orthorhombic IrNi₃Pd₂ (space group #38)
functional: MS-PBEl
remark: doubtful: it includes the strain energy of another functional's geometry
ΔH_mix relative to IrNi₅ (Amm2) and IrPd₅ (Amm2): 23.34 meV/atom

orthorhombic IrNi₂Pd₃ (space group #38)
functional: MS-PBEl
remark: doubtful: it includes the strain energy of another functional's geometry
ΔH_mix relative to IrNi₅ (Amm2) and IrPd₅ (Amm2): -24.21 meV/atom